Calculations on Be2Sn2P3As (space group C2, no. 5) with vdW-DF2 yield a volume of 22.1 Å³ per atom.
With DFT-r2SCAN, we obtain for TaNbWMo (space group Imm2, no. 44) a volume of 16.8 Å³ per atom.
Calculations on ZrAgZn2 (space group Fm-3m, no. 225) with DFT-PBEsol yield a bulk modulus of 120 GPa.
With DFT-PBEsol, we obtain for VMnCoCu (space group Pmmm) (remark: doubtful) a lowest optical phonon frequency at Γ (imaginary shown as negative) of 184.9 cm^-1.
With DFT-HSE06, we obtain for Zr3GaC (space group Cmcm, no. 63) (remark: doubtful: it includes the strain energy of another functional's geometry) a formation energy of -0.81 eV per atom.
Calculations on Pd7AuIn4 (space group P-6m2, no. 187) with PET-OMat-S (machine-learned potential) yield an elastic constant C44 of 11.96 GPa, a Voigt-Reuss-Hill Poisson ratio ν_VRH of 0.406, a polycrystalline longitudinal sound velocity of 3.745 km s⁻¹, a transverse acoustic velocity v_T in polycrystalline form of 1.487 km s⁻¹ and a Θ_D (elastic) of 193.3 K.
Calculations on Sc2W2BC2 (space group P1, no. 1) (ε_biax = -1.6% in the (001) plane) with DFT-r2SCAN yield a unit-cell parameter a of 5.665 angstrom, a b-axis length of 6.278 angstrom, a c-axis lattice parameter of 6.404 angstrom, a mass per unit volume of 8.961 g cm⁻³, a mean nearest-neighbour distance of 2.131 angstrom and a shortest center-to-vertex distance in the C coordination polyhedron of 2.012 angstrom.
Calculations on Y4SiGeTe2 (space group Imma, no. 74) (ordering with Imma symmetry, 62% of pairs unlike) with PET-OMAD-S (machine-learned potential) yield a bulk modulus of 60 GPa.
Calculations on ZnInAlSeTe3 (space group P1) with DFT-r2SCAN yield an electron band mass of 0.39 m0.
Calculations on AgAuGa2Se4 (space group I-4) (+1.5% uniaxial strain along [100]) with r2SCANh yield a calculated minimum direct band gap of 0.756 eV.
With MACE-MPA-0 (machine-learned potential), we obtain for Co2Pd3Fe (space group Pmm2, no. 25) a lowest optical phonon frequency at Γ (imaginary shown as negative) of 72.42 cm^-1.
Calculations on TaTe2 (space group P63/mmc, no. 194) with DFT-r2SCAN yield an average DOS within approximately ±0.4 eV of the Fermi level of 0.583 states/eV per atom.
With vdW-DF2, we obtain for RuCo4Si5 (space group Cmmm, no. 65) a magnetic moment per atom of 0.20 μB/atom.
With GW (G0W0@HSE06), we obtain for CdGeTeO6 (space group P312) a calculated minimum direct band gap of 5.392 eV.
With MS-PBEl, we obtain for Nb8Ni3Pd (space group C2/m, no. 12) an average DOS within approximately ±0.4 eV of the Fermi level of 0.833 states/eV per atom.
With mBEEF, we obtain for MgPb2ZnS4 (space group I-4, no. 82) (remark: doubtful: the cell's symmetry or starting geometry may have kept it from a lower structure) a calculated electronic band gap of 1.52 eV.